Q: What does r2SCAN+rVV10 with HSE06 band edges give for R3c BiAlO3(11-20) on P-43m Cu3TaS4(110)?
A: The E<sub>c</sub>(film) - E<sub>c</sub>(substrate) is -1.02 eV.

Task: estimate the DFT-r2SCAN result for 193Ir Mössbauer spectroscopy of YNi<sub>2</sub>IrB in P4/mmm, #123.
Answer: electric quadrupole splitting at the iridium nucleus -4.03 mm/s, EFG tensor eigenvalue V<sub>zz</sub> for Ir -26.2 ×10²¹ V/m² and EFG asymmetry parameter η at the Ir site 0.00